Crystal & System & Method & Remark & Result \\
\hline
Al(CH$_3$)F(ads) → Al(CH$_3$)(ads) + F(ads) on the Mo(110) surface & - & rev-vdW-DF2 & this method puts whole depositions too far uphill & reaction energy relative to isolated adsorbed species, without coadsorbate interactions 0.15 eV \\
pristine W(110) & reaction [C4H3N]H* + HfCp(NMe2)3 → [C4H3N]Hf(C5H5)(NMe2)2* + HNMe2 (HfCp(NMe2)3 = (cyclopentadienyl)tris(dimethylamido)hafnium) at a full inhibitor layer of pyrrole (bound by pyrrole → C4H4N* + ½ H2; 4.7 per nm²), lateral cell area 1.48 nm², under 10 Pa of gas & transition-state theory on r2SCAN+rVV10 & not checked against measurements; an unconfirmed saddle; with estimated vibrations & log₁₀ of the net reaction rate per surface site (s⁻¹) at 150 °C, side reactions ignored -12.5; log₁₀ of the net reaction rate per surface site (s⁻¹) at 250 °C, side reactions ignored -11.5; log₁₀ of the net reaction rate per surface site (s⁻¹) at 350 °C, side reactions ignored -10.8 \\
gas-phase dissociative ionization e⁻ + BMe(OEt) → B(OEt) + CH3⁺ + 2 e⁻ & - & ωB97M-V//ωB97X-D3(BJ) & not checked against measurements & thermodynamic energy threshold E$_{thr}$ at 0 K 12.01 eV \\
bare NiAl(110) & surface Ni atom (bonded to H, 6 Al and 4 Ni, and to B of the adsorbate; 0.1 Å below the adsorbate-free surface's top heavy atom) beside intact adsorbed BH3, coverage 1.08 per nm² & r2SCAN+rVV10 & - & internuclear distance of the nickel-hydrogen bond 1.64 Å; smallest bonded Ni–Al distance 2.46 Å; longest Ni–Al bond length 2.58 Å; Ni-Ni bond length (min) 2.74 Å; upper end of the Ni–Ni bond-length range 2.93 Å; Ni–B bond length to the adsorbate 2.13 Å \\